Relaxed structures from a DFT study of an O vacancy holding one H in amorphous In-W-Zn oxide (In:W:Zn = 3:1:2)

They can include metastable forms and reference structures, such as a clean host or a free molecule. Learned potentials proposed many of the starting structures, and made any amorphous part.

A periodic cell (HIn30O94W10Zn20, charge +1), relaxed in r2SCAN:
155
Lattice="12.5605 0 0 0 12.5605 0 0 0 12.5605" pbc="T T T"
Zn 4.784 4.821 0.213
O 11.396 7.418 0.216
O 4.711 0.907 0.447
In 1.646 4.789 0.498
O 1.002 9.393 0.739
O 6.399 11.437 0.702
In 10.926 4.729 0.846
Zn 2.588 8.135 0.765
O 12.115 0.373 0.991
In 8.146 2.868 0.955
O 6.599 4.358 1.002
O 9.754 11.78 1.243
O 7.543 0.908 1.256
O 7.81 7.284 1.382
W 11.841 8.71 1.389
O 4.071 9.28 1.392
O 2.224 6.51 1.525
Zn 5.95 7.84 1.523
In 3.3 2.094 1.556
O 3.577 4.2 1.574
In 1.336 11.401 1.627
O 10.207 2.938 1.815
W 6.022 0.154 2.107
O 0.378 4.103 2.073
O 10.175 9.025 2.086
O 2.084 0.584 2.325
Zn 11.15 1.382 2.509
O 10.313 5.779 2.478
O 4.675 11.548 2.511
O 12.196 10.528 2.609
O 12.476 7.674 2.653
O 5.198 1.74 2.773
O 5.363 6.365 2.853
In 9.032 7.421 3.037
O 7.846 3.007 3.127
In 6.423 4.56 3.142
In 3.371 5.811 3.121
O 5.999 9.044 3.127
In 10.021 10.88 3.236
W 4.022 9.657 3.293
O 2.338 10.455 3.382
O 7.044 12.248 3.601
O 2.452 2.876 3.694
In 9.671 4.163 3.682
O 10.098 0.36 3.821
O 12.476 2.078 3.813
W 0.729 3.761 3.828
O 3.563 8.039 3.887
O 8.029 5.643 4.033
O 1.582 5.459 4.114
O 8.678 9.424 4.216
In 1.655 0.854 4.326
Zn 5.981 7.453 4.308
Zn 6.934 10.355 4.391
In 8.31 1.352 4.458
O 11.723 4.554 4.479
In 12.219 6.637 4.5
O 4.78 4.37 4.555
In 4.483 2.271 4.707
In 0.5 10.326 4.657
O 4.81 10.348 4.827
O 10.133 7.158 4.954
O 3.468 0.586 5.205
O 0.467 8.398 5.22
O 10.977 10.65 5.162
O 9.583 2.843 5.267
O 0.404 12.269 5.404
O 6.509 1.913 5.504
Zn 11.05 0.058 5.806
O 1.234 3.499 5.892
Zn 8.445 6.12 5.861
In 10.064 9.009 5.946
O 6.774 7.186 5.955
Zn 4.001 11.512 6.057
O 8.804 0.028 6.226
O 7.155 10.443 6.395
Zn 4.55 4.65 6.479
O 2.175 10.477 6.477
O 0.192 6.008 6.619
O 4.573 2.604 6.879
O 2.908 5.623 6.925
Zn 0.7 8.018 7.033
In 10.056 3.164 7.241
W 1.362 4.638 7.293
O 9.382 5.286 7.299
W 6.375 1.909 7.397
In 6.585 8.639 7.367
H 5.792 4.983 7.53
O 11.256 8.154 7.48
W 8.247 11.523 7.547
O 10.949 1.118 7.566
O 7.964 2.626 7.629
O 6.422 0.145 7.663
Zn 11.088 6.231 7.731
O 9.601 10.338 7.675
O 12.054 3.704 7.824
O 1.492 0.612 7.882
Zn 3.68 7.607 7.9
O 4.721 9.219 7.875
O 3.806 12.095 7.883
W 1.652 11.358 7.958
Zn 3.332 1.516 8.153
O 12.535 10.82 8.215
Zn 0.067 1.835 8.274
O 2.357 3.366 8.299
O 1.942 8.036 8.377
O 8.072 7.87 8.604
Zn 11.397 9.409 8.925
O 7.142 10.227 8.944
O 5.745 2.578 9.035
Zn 8.696 6.064 9.028
O 0.849 5.317 9.079
O 8.541 12.459 9.075
In 4.991 10.963 9.167
O 4.629 6.63 9.325
Zn 10.097 0.994 9.396
In 5.559 4.764 9.42
O 10.001 2.961 9.544
O 2.358 10.808 9.535
O 10.601 5.967 9.695
In 11.755 4.134 10.024
In 1.584 6.978 10.125
O 3.219 1.466 10.19
O 0.462 2.363 10.161
O 7.45 5.136 10.236
O 9.957 8.863 10.192
W 8.184 9.163 10.196
O 0.048 8.5 10.314
In 2.462 3.498 10.423
Zn 8.476 3.453 10.579
O 5.711 12.344 10.672
Zn 11.115 7.356 10.898
O 5.018 9.832 10.928
In 4.688 7.85 10.976
In 5.214 1.782 11.05
O 4.643 3.834 11.08
O 2.474 5.419 11.245
O 7.405 7.926 11.187
In 1.23 10.04 11.183
O 0.032 11.891 11.189
O 9.959 0.31 11.311
O 8.26 10.564 11.304
In 1.478 0.854 11.358
O 2.649 8.329 11.376
O 7.422 2.078 11.482
In 7.641 12.498 11.729
O 12.315 4.811 11.943
O 9.102 4.468 12.298
O 2.433 11.583 12.335
In 7.548 5.965 12.371
O 11.26 10.128 12.447
In 4.523 11.253 12.377
O 2.038 2.61 12.461
O 5.41 6.673 12.495
W 10.981 11.916 12.501

A periodic cell (HIn30O94W10Zn20, charge +1), relaxed in HSE06:
155
Lattice="12.5605 0 0 0 12.5605 0 0 0 12.5605" pbc="T T T"
Zn 4.768 4.814 0.202
O 11.438 7.443 0.213
O 4.713 0.941 0.416
In 1.612 4.754 0.481
O 1.029 9.388 0.741
O 6.374 11.446 0.671
In 10.886 4.707 0.844
Zn 2.58 8.097 0.775
O 12.104 0.386 0.987
In 8.102 2.868 0.976
O 6.576 4.365 1.025
O 9.765 11.762 1.229
O 7.518 0.902 1.259
O 7.768 7.28 1.419
W 11.858 8.719 1.391
In 3.286 2.077 1.539
O 2.213 6.457 1.511
O 4.121 9.102 1.497
O 3.56 4.166 1.552
Zn 5.909 7.835 1.571
In 1.379 11.383 1.625
O 10.165 2.943 1.819
W 5.998 0.123 2.108
O 0.374 4.079 2.072
O 10.197 9.021 2.073
O 2.087 0.573 2.324
O 10.275 5.777 2.45
Zn 11.125 1.391 2.499
O 4.671 11.508 2.464
O 12.221 10.531 2.587
O 12.484 7.685 2.651
O 5.159 1.683 2.77
O 5.308 6.346 2.895
In 9.029 7.434 3.033
O 7.816 3.009 3.138
In 3.341 5.745 3.097
In 6.425 4.582 3.154
O 6.011 9.025 3.216
In 10.035 10.884 3.223
W 4.033 9.609 3.344
O 2.351 10.404 3.357
O 7.026 12.238 3.575
O 2.427 2.885 3.7
In 9.648 4.176 3.672
O 10.07 0.362 3.799
O 12.46 2.078 3.806
W 0.705 3.749 3.82
O 8.027 5.648 4.035
O 3.584 8.04 4.03
O 1.568 5.443 4.107
O 8.73 9.429 4.201
In 1.663 0.88 4.313
O 11.707 4.563 4.439
Zn 5.893 7.427 4.376
Zn 6.972 10.343 4.391
In 8.31 1.363 4.455
In 12.221 6.63 4.482
O 4.806 4.313 4.555
In 0.517 10.339 4.629
In 4.52 2.236 4.712
O 4.797 10.391 4.82
O 10.137 7.152 4.937
O 11.002 10.68 5.128
O 3.449 0.608 5.226
O 0.346 8.433 5.23
O 9.568 2.866 5.255
O 0.429 12.272 5.36
O 6.511 1.859 5.522
Zn 11.079 0.074 5.79
O 1.148 3.48 5.885
Zn 8.444 6.131 5.861
In 10.183 9.002 5.901
O 6.76 7.172 5.997
Zn 3.973 11.522 6.071
O 8.806 0.034 6.208
O 7.177 10.455 6.388
Zn 4.533 4.61 6.472
O 2.166 10.468 6.497
O 0.18 5.997 6.59
O 4.599 2.582 6.896
O 2.861 5.513 6.868
Zn 0.697 7.985 7.014
In 10.044 3.168 7.228
W 1.33 4.619 7.272
O 9.366 5.289 7.309
W 6.387 1.896 7.414
In 6.663 8.66 7.364
O 10.958 1.148 7.543
O 11.259 8.13 7.495
W 8.294 11.516 7.519
O 7.966 2.617 7.602
H 5.753 5.003 7.562
O 9.626 10.327 7.606
O 6.446 0.14 7.702
Zn 11.092 6.201 7.736
O 12.003 3.731 7.834
O 4.821 9.341 7.819
O 1.47 0.586 7.902
O 3.793 12.095 7.908
Zn 3.746 7.83 8.007
W 1.646 11.345 7.973
Zn 3.312 1.504 8.15
O 12.535 10.812 8.198
Zn 0.076 1.864 8.255
O 2.288 3.325 8.284
O 1.961 7.971 8.339
O 8.067 7.883 8.664
Zn 11.418 9.389 8.926
O 7.202 10.242 8.94
O 5.787 2.6 9.033
Zn 8.703 6.068 9.045
O 8.61 12.441 9.029
O 0.838 5.322 9.05
In 5.096 11.031 9.126
Zn 10.113 1.02 9.394
In 5.558 4.831 9.428
O 4.654 6.718 9.354
O 2.321 10.773 9.534
O 9.988 2.974 9.559
O 10.603 5.968 9.712
In 11.746 4.135 10.021
In 1.617 6.959 10.104
O 3.225 1.474 10.197
O 0.449 2.363 10.161
O 9.971 8.893 10.217
W 8.207 9.185 10.221
O 7.438 5.162 10.255
O 0.088 8.483 10.304
In 2.443 3.478 10.4
Zn 8.47 3.476 10.604
O 5.745 12.395 10.654
Zn 11.137 7.366 10.896
O 4.977 9.889 10.882
In 5.235 1.829 11.03
O 4.634 3.861 11.041
In 4.719 7.905 11.029
O 2.422 5.376 11.229
O 7.42 7.981 11.23
In 1.243 10.022 11.202
O 0.059 11.884 11.21
O 9.988 0.299 11.319
In 1.469 0.856 11.345
O 8.255 10.602 11.293
O 2.665 8.3 11.38
O 7.423 2.086 11.5
In 7.652 12.521 11.777
O 12.274 4.769 11.957
O 9.056 4.478 12.329
In 4.538 11.373 12.268
O 2.454 11.58 12.333
In 7.526 5.978 12.403
O 2.026 2.589 12.451
O 5.413 6.662 12.486
O 11.3 10.137 12.461
W 10.999 11.917 12.509

A periodic cell (HIn30O94W10Zn20, charge +1), relaxed in r2SCAN:
155
Lattice="12.5605 0 0 0 12.5605 0 0 0 12.5605" pbc="T T T"
Zn 4.762 4.841 0.082
In 4.567 10.937 0.064
O 11.426 7.25 0.289
In 1.601 4.742 0.494
O 4.772 0.983 0.589
Zn 2.683 8.109 0.722
O 0.968 9.297 0.716
O 6.493 11.674 0.682
In 10.879 4.723 0.837
O 12.156 0.281 0.926
O 6.591 4.431 0.928
In 8.13 2.955 0.964
O 9.798 11.792 1.22
Zn 5.714 7.815 1.336
O 7.571 7.314 1.405
W 11.852 8.596 1.413
O 4.216 9.144 1.419
O 3.575 4.221 1.502
O 2.126 6.517 1.471
In 3.223 2.093 1.622
In 1.297 11.408 1.674
O 7.566 1.141 1.781
O 10.193 2.866 1.825
O 10.161 8.953 2.041
W 6.024 0.29 2.072
O 0.278 4.14 2.062
Zn 11.156 1.264 2.448
O 9.881 5.651 2.387
O 4.642 11.415 2.406
O 2.167 0.496 2.545
O 12.16 10.445 2.574
O 12.429 7.579 2.705
O 5.208 6.575 2.771
O 5.008 1.669 2.919
In 6.471 4.916 3.002
In 8.889 7.503 3.006
In 3.299 5.854 3.051
O 7.799 3.296 3.195
In 10.067 10.842 3.2
O 2.237 10.29 3.286
W 4.065 9.933 3.438
O 2.437 2.91 3.643
O 12.491 2.049 3.731
In 9.749 4.033 3.675
O 5.758 9.095 3.739
O 6.803 12.271 3.732
O 10.044 0.331 3.827
W 0.668 3.738 3.802
O 3.361 8.111 4.021
O 1.545 5.423 4.099
O 8.643 9.52 4.112
O 7.55 6.265 4.273
In 8.197 1.37 4.38
O 4.765 4.627 4.408
H 2.44 8.173 4.395
O 11.676 4.542 4.479
Zn 7.008 10.439 4.48
In 1.781 0.928 4.554
In 12.259 6.627 4.603
Zn 5.766 7.34 4.618
In 4.415 2.653 4.662
In 0.506 10.258 4.678
O 10.221 7.161 4.785
O 4.266 10.847 4.941
O 0.869 8.278 5.111
O 11.003 10.524 5.157
O 9.489 2.798 5.298
O 0.379 12.253 5.26
O 6.396 2.283 5.499
O 3.535 1.178 5.769
O 1.176 3.369 5.831
Zn 8.672 6.165 5.833
Zn 11.006 12.516 5.758
In 9.884 8.958 5.96
O 8.541 0.123 6.152
Zn 4.928 5.572 6.165
Zn 4.67 12.143 6.269
O 2.01 10.33 6.541
O 6.729 10.534 6.454
O 0.191 5.891 6.672
O 8.298 7.836 6.746
O 2.855 5.463 6.78
Zn 0.802 7.955 6.976
O 6.215 0.402 7.312
In 10.083 3.091 7.252
O 5.723 4.133 7.268
W 1.406 4.479 7.265
O 9.416 5.186 7.308
O 11.374 8.145 7.322
W 6.387 2.268 7.351
O 9.393 10.561 7.38
O 10.906 0.989 7.513
In 6.543 8.505 7.476
W 7.973 11.585 7.467
Zn 11.092 6.233 7.728
Zn 3.666 7.314 7.666
O 12.077 3.538 7.828
O 1.496 0.476 7.863
O 7.998 2.55 7.934
W 1.743 11.229 8.034
O 3.802 11.918 7.978
O 2.447 3.194 8.228
Zn 3.332 1.332 8.326
Zn 0.051 1.667 8.289
O 1.998 7.895 8.362
O 4.742 8.836 8.408
O 0.062 10.777 8.446
O 5.223 2.246 8.826
Zn 11.645 9.197 8.893
O 7.194 10.122 8.935
Zn 8.608 5.959 9.038
O 0.94 5.105 9.085
O 8.263 12.504 9.068
O 4.279 6.223 9.219
Zn 10.018 0.831 9.281
In 4.893 10.753 9.345
In 5.467 4.576 9.367
O 7.27 7.584 9.367
O 10.036 2.799 9.583
O 10.582 5.92 9.628
O 9.833 9.32 9.566
O 2.49 10.626 9.625
In 11.741 4.033 9.999
O 7.391 4.875 10.133
In 1.615 6.827 10.102
O 0.456 2.242 10.172
O 3.117 1.323 10.337
W 8.27 8.998 10.259
In 2.403 3.385 10.4
O 12.544 8.294 10.392
In 4.7 7.758 10.547
Zn 8.465 3.285 10.573
O 5.623 12.228 10.675
Zn 10.933 7.228 10.998
O 9.939 0.001 11.146
In 5.131 1.627 11.111
O 4.636 3.652 11.061
O 5.196 9.65 11.126
In 1.279 9.891 11.2
O 2.482 5.278 11.269
O 8.855 7.571 11.333
O 2.703 8.216 11.315
O 0.082 11.723 11.253
In 7.646 12.307 11.3
In 1.41 0.769 11.491
O 8.062 10.263 11.499
O 7.433 1.877 11.568
O 12.264 4.722 11.918
O 5.523 6.639 12.139
O 9.095 4.402 12.233
In 7.626 6.016 12.289
O 11.147 9.982 12.39
W 10.982 11.757 12.429
O 2.503 11.486 12.456
O 1.948 2.533 12.552

A periodic cell (HIn30O94W10Zn20, charge +1), relaxed in HSE06:
155
Lattice="12.5605 0 0 0 12.5605 0 0 0 12.5605" pbc="T T T"
Zn 4.788 4.817 0.086
In 4.536 10.887 0.126
O 11.435 7.277 0.275
In 1.588 4.725 0.471
O 4.765 0.993 0.586
Zn 2.657 8.095 0.736
O 0.962 9.293 0.712
O 6.446 11.665 0.677
In 10.862 4.701 0.843
O 12.145 0.276 0.935
In 8.118 2.965 0.969
O 6.599 4.445 0.962
O 9.807 11.788 1.228
O 7.573 7.321 1.425
Zn 5.709 7.798 1.374
W 11.85 8.598 1.412
O 4.201 9.121 1.438
O 3.566 4.191 1.479
O 2.142 6.475 1.453
In 3.212 2.077 1.613
O 7.528 1.145 1.715
In 1.296 11.399 1.672
O 10.18 2.863 1.824
O 10.171 8.943 2.045
W 6.022 0.287 2.053
O 0.303 4.109 2.061
O 9.872 5.633 2.384
O 4.638 11.399 2.418
O 2.151 0.494 2.525
Zn 11.151 1.264 2.455
O 12.166 10.436 2.565
O 12.427 7.574 2.684
O 5.19 6.541 2.788
O 4.994 1.638 2.91
In 6.478 4.901 3.034
In 3.298 5.792 3.022
In 8.895 7.498 3.012
O 7.8 3.268 3.201
In 10.077 10.843 3.201
O 2.242 10.303 3.287
W 4.06 9.937 3.459
O 12.492 2.052 3.743
O 2.432 2.894 3.651
In 9.748 4.019 3.666
O 5.747 9.101 3.744
O 6.824 12.287 3.698
O 10.036 0.33 3.833
W 0.669 3.729 3.798
O 3.363 8.135 4.026
O 1.555 5.401 4.082
O 8.656 9.537 4.091
O 7.55 6.252 4.265
In 8.203 1.371 4.404
O 11.678 4.548 4.437
O 4.772 4.582 4.402
H 2.442 8.179 4.389
In 1.791 0.913 4.527
Zn 7.017 10.442 4.477
In 4.422 2.616 4.645
In 12.262 6.625 4.582
Zn 5.741 7.335 4.618
In 0.508 10.248 4.668
O 10.229 7.168 4.774
O 4.258 10.838 4.952
O 0.864 8.276 5.09
O 11.015 10.52 5.147
O 0.4 12.24 5.227
O 9.474 2.821 5.306
O 6.38 2.275 5.528
O 3.528 1.157 5.739
O 1.136 3.384 5.829
Zn 8.665 6.185 5.84
Zn 11.041 12.519 5.754
In 9.896 8.961 5.941
O 8.521 0.134 6.164
Zn 4.888 5.522 6.17
Zn 4.664 12.143 6.291
O 6.731 10.562 6.464
O 0.184 5.893 6.636
O 8.256 7.89 6.647
O 1.993 10.329 6.565
O 2.839 5.398 6.784
Zn 0.808 7.931 6.954
O 6.218 0.408 7.341
In 10.071 3.1 7.258
O 5.734 4.129 7.299
W 1.38 4.479 7.262
O 9.414 5.199 7.311
O 11.373 8.147 7.316
W 6.379 2.266 7.37
O 9.383 10.567 7.363
O 10.912 1.009 7.505
In 6.584 8.562 7.513
W 7.981 11.595 7.473
Zn 11.105 6.227 7.728
Zn 3.744 7.367 7.658
O 12.05 3.554 7.83
O 1.498 0.467 7.863
O 7.982 2.555 7.949
W 1.747 11.23 8.046
O 3.792 11.906 7.997
O 2.381 3.186 8.242
Zn 3.321 1.326 8.343
Zn 0.064 1.69 8.275
O 2.039 7.867 8.315
O 4.796 8.867 8.455
O 0.071 10.803 8.456
O 5.192 2.244 8.811
Zn 11.662 9.21 8.873
O 7.225 10.144 8.948
O 0.892 5.149 9.047
Zn 8.626 5.949 9.054
O 8.294 12.511 9.06
O 4.323 6.261 9.231
Zn 10.036 0.851 9.285
O 7.375 7.615 9.325
In 5.475 4.598 9.379
In 4.893 10.776 9.375
O 10.035 2.818 9.59
O 10.589 5.927 9.637
O 9.87 9.348 9.61
O 2.475 10.615 9.631
In 11.743 4.04 9.999
O 7.387 4.889 10.143
In 1.643 6.832 10.057
O 0.449 2.247 10.175
W 8.31 9.016 10.275
O 3.109 1.318 10.352
In 2.398 3.36 10.399
O 0.018 8.299 10.363
Zn 8.46 3.297 10.583
In 4.686 7.778 10.584
O 5.66 12.268 10.623
O 4.641 3.647 11.048
Zn 10.967 7.245 10.982
In 5.122 1.622 11.118
O 5.158 9.676 11.147
O 9.958 0.003 11.164
O 2.431 5.248 11.229
In 1.281 9.884 11.207
O 2.696 8.195 11.318
O 0.093 11.723 11.283
In 7.648 12.326 11.264
O 8.836 7.607 11.363
In 1.396 0.77 11.489
O 8.056 10.293 11.485
O 7.434 1.881 11.565
O 12.236 4.694 11.935
O 5.532 6.641 12.144
O 9.072 4.414 12.255
In 7.629 6.035 12.322
O 11.153 9.994 12.404
W 10.983 11.759 12.445
O 1.943 2.515 12.547
O 2.503 11.467 12.47

A periodic cell (HIn30O94W10Zn20, charge +1), relaxed in r2SCAN:
155
Lattice="12.5605 0 0 0 12.5605 0 0 0 12.5605" pbc="T T T"
Zn 4.737 4.901 0.021
O 11.43 7.303 0.313
In 4.47 10.985 0.279
In 1.605 4.772 0.5
O 4.724 0.974 0.579
Zn 2.633 8.121 0.743
O 0.963 9.327 0.723
O 6.463 11.708 0.686
In 10.887 4.715 0.831
O 12.165 0.327 0.873
In 8.097 2.92 0.937
O 6.572 4.441 0.858
O 9.819 11.824 1.22
O 7.614 7.395 1.338
Zn 5.745 7.881 1.329
W 11.864 8.642 1.435
O 3.603 4.268 1.498
O 2.111 6.53 1.507
O 4.157 9.134 1.473
In 3.238 2.153 1.606
In 1.288 11.467 1.695
O 7.551 1.093 1.8
O 10.159 2.902 1.801
W 5.963 0.273 2.142
O 0.285 4.141 2.051
O 10.168 9.006 2.066
Zn 11.13 1.301 2.382
O 10.022 5.719 2.399
O 2.181 0.564 2.515
O 4.688 11.454 2.497
O 12.158 10.5 2.573
O 5.228 6.557 2.712
O 12.454 7.645 2.742
O 5.04 1.767 2.897
In 6.362 4.799 2.932
In 8.932 7.506 2.949
O 7.772 3.265 3.142
In 3.276 5.909 3.104
In 10.059 10.904 3.207
O 2.246 10.358 3.254
O 5.904 9.164 3.533
W 4.004 9.704 3.54
In 9.669 4.096 3.645
O 12.478 2.039 3.655
O 2.437 2.945 3.673
O 10.045 0.409 3.785
W 0.636 3.71 3.799
O 6.806 12.318 3.814
O 3.458 8.085 4.037
O 1.496 5.432 4.113
O 7.688 6.05 4.061
O 8.714 9.496 4.195
In 8.188 1.398 4.324
Zn 6.081 7.392 4.318
O 4.734 4.655 4.416
In 1.856 0.949 4.538
O 11.63 4.522 4.452
Zn 7.043 10.444 4.461
In 12.23 6.584 4.569
In 4.43 2.664 4.689
In 0.562 10.349 4.659
O 10.133 7.137 4.862
O 4.273 10.623 5.031
O 11.025 10.727 5.137
O 9.412 2.865 5.295
O 0.157 8.456 5.311
O 0.438 12.336 5.276
O 6.404 2.314 5.523
Zn 11.052 0.091 5.711
O 3.617 1.112 5.738
O 1.034 3.268 5.819
Zn 8.671 6.088 5.752
In 10.23 8.998 5.867
O 8.671 0.098 6.11
Zn 4.688 5.597 6.18
O 7.149 7.448 6.156
Zn 4.747 12.029 6.256
H 6.462 6.789 6.446
O 6.589 10.611 6.449
O 2.01 10.313 6.484
O 2.775 5.231 6.674
O 0.171 5.887 6.661
Zn 0.727 7.924 7.013
O 9.103 10.255 7.207
O 6.321 0.395 7.298
In 10.022 3.091 7.257
O 5.691 4.154 7.294
W 1.326 4.39 7.25
O 9.363 5.227 7.295
W 6.367 2.296 7.374
W 7.984 11.639 7.396
O 10.92 1.042 7.5
O 11.17 8.068 7.516
Zn 3.837 7.419 7.61
In 6.548 8.804 7.621
O 11.994 3.571 7.849
Zn 11.109 6.13 7.751
O 1.48 0.447 7.871
O 7.958 2.609 8.017
W 1.732 11.204 7.988
O 3.807 11.899 7.956
O 2.334 3.097 8.227
O 2.072 7.844 8.237
Zn 3.325 1.288 8.324
Zn 0.062 1.683 8.282
O 0.048 10.729 8.345
O 4.765 8.92 8.623
O 5.148 2.185 8.755
O 8.432 12.469 8.948
O 7.768 7.753 8.999
Zn 11.642 9.194 8.961
O 0.956 5.078 9.083
Zn 8.681 5.992 9.065
O 7.185 10.227 9.077
Zn 10.069 0.87 9.314
In 5.457 4.715 9.345
O 4.214 6.331 9.301
In 4.857 10.896 9.465
O 10.016 2.817 9.611
O 2.437 10.618 9.6
O 10.613 5.861 9.659
O 9.977 9.766 9.746
In 11.742 4.014 10.031
In 1.739 6.802 10.01
O 7.382 4.988 10.146
O 0.427 2.227 10.181
W 8.434 9.149 10.257
O 3.117 1.313 10.353
In 2.4 3.379 10.393
O 0.039 8.255 10.37
O 5.799 12.402 10.525
Zn 8.447 3.354 10.577
In 4.633 7.908 10.63
O 4.66 3.687 10.991
Zn 11.049 7.152 11.009
In 5.134 1.666 11.128
O 9.895 0.029 11.172
O 8.915 7.643 11.236
In 1.255 9.9 11.203
O 0.047 11.737 11.202
O 2.511 5.271 11.279
O 2.65 8.22 11.339
O 5.04 9.825 11.252
In 1.396 0.779 11.507
In 7.645 12.329 11.468
O 7.458 1.933 11.599
O 8.018 10.255 11.588
O 12.272 4.782 11.916
O 5.541 6.722 12.116
O 9.09 4.448 12.241
In 7.64 6.057 12.271
O 11.159 10.003 12.413
W 10.988 11.777 12.41
O 1.95 2.575 12.533
O 2.434 11.526 12.46

A periodic cell (HIn30O94W10Zn20, charge +1), relaxed in HSE06:
155
Lattice="12.5605 0 0 0 12.5605 0 0 0 12.5605" pbc="T T T"
Zn 4.727 4.806 0.033
In 4.495 10.813 0.238
O 11.367 7.383 0.275
In 1.545 4.734 0.433
O 4.745 1.064 0.564
O 6.382 11.7 0.609
Zn 2.652 8.054 0.748
O 0.974 9.305 0.71
In 10.817 4.63 0.832
O 12.117 0.34 0.892
In 8.009 2.946 0.984
O 6.497 4.457 1.028
O 9.783 11.813 1.207
O 3.532 4.184 1.445
W 11.835 8.671 1.405
O 2.119 6.444 1.462
O 4.132 9.102 1.548
In 3.172 2.099 1.583
O 7.485 7.232 1.614
In 1.247 11.464 1.616
O 7.495 1.078 1.69
O 10.083 2.89 1.816
Zn 5.802 8.037 1.909
W 5.939 0.283 2.041
O 0.264 4.085 2.007
O 10.148 8.987 2.08
Zn 11.048 1.301 2.409
O 10.052 5.71 2.36
O 4.667 11.422 2.429
O 2.105 0.552 2.478
O 12.13 10.504 2.53
O 12.454 7.651 2.668
O 4.947 1.661 2.89
In 3.24 5.654 3.009
O 5.093 6.577 3.038
In 8.988 7.449 3.02
In 6.426 4.934 3.096
O 7.699 3.2 3.169
In 10.009 10.863 3.195
O 2.185 10.49 3.27
O 2.381 2.923 3.644
W 3.915 9.9 3.555
O 12.431 2.032 3.679
In 9.541 4.175 3.686
O 5.78 9.132 3.701
O 6.795 12.348 3.725
O 9.988 0.355 3.789
W 0.564 3.7 3.769
O 1.482 5.397 4.065
O 8.619 9.498 4.143
O 7.991 5.789 4.179
O 3.327 8.322 4.16
In 8.169 1.394 4.352
O 4.73 4.533 4.43
O 11.606 4.54 4.392
Zn 6.972 10.508 4.42
In 1.78 0.933 4.492
In 12.278 6.617 4.504
In 4.389 2.569 4.644
In 0.485 10.352 4.634
O 10.246 7.192 4.832
Zn 5.064 7.543 4.84
O 4.277 10.83 5
O 10.966 10.654 5.115
O 0.314 8.442 5.229
O 0.372 12.322 5.244
O 9.414 2.853 5.29
H 7.923 8.427 5.338
O 6.335 2.312 5.555
Zn 10.991 0.054 5.702
O 3.496 1.128 5.752
O 1.022 3.33 5.787
Zn 8.765 6.138 5.871
In 10.181 8.977 5.965
O 8.606 0.109 6.14
Zn 4.788 5.421 6.2
O 8.03 7.977 6.205
Zn 4.714 12.143 6.304
O 1.99 10.35 6.504
O 6.706 10.585 6.465
O 0.195 5.887 6.591
O 2.832 5.241 6.728
Zn 0.754 7.945 6.966
In 10.012 3.084 7.245
W 1.328 4.437 7.209
O 6.286 0.407 7.316
O 9.302 10.424 7.338
W 6.354 2.285 7.386
O 5.772 4.2 7.359
O 9.423 5.213 7.362
W 8.012 11.615 7.446
O 10.903 1.043 7.492
Zn 3.869 7.477 7.52
O 11.286 8.063 7.495
In 6.627 8.701 7.552
O 11.989 3.577 7.818
Zn 11.167 6.125 7.768
O 1.443 0.386 7.915
O 7.948 2.57 8.002
W 1.76 11.165 8.036
O 3.79 11.875 7.98
Zn 0.068 1.699 8.229
O 2.259 3.093 8.203
O 2.131 7.865 8.159
Zn 3.278 1.285 8.284
O 4.852 8.878 8.549
O 0.118 10.641 8.469
O 5.091 2.209 8.712
O 0.914 5.152 9.001
O 7.699 7.681 9.025
Zn 11.675 9.106 9.039
O 7.207 10.187 9.015
O 8.365 12.503 9.007
Zn 8.693 5.962 9.126
O 4.232 6.332 9.202
Zn 10.06 0.877 9.295
In 5.479 4.726 9.409
In 4.891 10.827 9.424
O 10.008 2.826 9.612
O 2.525 10.56 9.624
O 10.63 5.866 9.678
O 9.96 9.329 9.829
In 1.906 6.794 9.912
In 11.74 3.991 9.974
O 7.39 4.926 10.131
O 0.41 2.24 10.16
O 3.08 1.294 10.321
In 2.393 3.334 10.347
W 8.322 9.084 10.313
O 0.218 8.18 10.359
O 5.741 12.378 10.479
Zn 8.441 3.338 10.604
In 4.73 7.835 10.617
O 4.623 3.639 10.97
Zn 11.482 6.869 11.038
In 5.086 1.627 11.094
O 9.984 0.061 11.152
O 2.432 5.208 11.206
O 5.194 9.736 11.199
In 1.338 9.861 11.214
O 2.765 8.18 11.341
O 0.113 11.699 11.283
In 7.628 12.39 11.329
In 1.377 0.765 11.456
O 8.414 7.705 11.45
O 8.131 10.418 11.484
O 7.412 1.932 11.581
O 12.171 4.871 11.879
O 5.5 6.512 11.99
O 8.981 4.447 12.305
In 7.512 6.042 12.416
O 11.161 10.027 12.414
W 10.97 11.791 12.436
O 1.906 2.538 12.496
O 2.512 11.466 12.463
